Computed values

* tetragonal rhenium aluminum silicide ReAlSi [I4mm]: DFT (r2SCAN) volumetric mass density 9.92 g/cm^3, energy relative to competing phases -113 meV per atom, atomization energy per atom 5.78 eV per atom
* orthorhombic cesium copper vanadium selenide CsCu2VSe4 [Ama2]: DFT (r2SCAN) volumetric mass density 4.83 g/cm^3, energy relative to competing phases -24 meV per atom, atomization energy per atom 3.77 eV per atom
* BeClF [P212121]: DFT (r2SCAN) volumetric mass density 2.13 g/cm^3, energy relative to competing phases 16 meV per atom, atomization energy per atom 4.53 eV per atom
* triclinic C2O5Rb2 [P-1]: DFT (r2SCAN) volumetric mass density 2.93 g/cm^3, atomization energy per atom 5.18 eV per atom